First-principles data

r2SCAN run on orthorhombic LiBa2Cu3O6 (lithium barium copper oxide) [Fmmm, no. 69], (0 0 1) face, outermost layer half a plane of Ba, subsurface 2 O finished: surface energy σ = 0.85 J/m²
r2SCAN run on orthorhombic Mg2Cu intermetallic [Fddd, no. 70], (0 1 0) face, outermost layer half a plane of Mg2Cu2, subsurface Mg finished: surface energy σ = 1.16 J/m²
r2SCAN run on hexagonal Zr5Sn3S (zirconium tin sulfide) [P63/mcm, no. 193], (11-22) face, outermost layer Sn, subsurface 2 Zr finished: surface energy σ = 1.43 J/m²
r2SCAN run on cubic BiIrS (bismuth iridium sulfide) [P213, no. 198], (2 1 0) face, outermost layer Ir, subsurface Bi2S2 finished: surface energy σ = 1.00 J/m²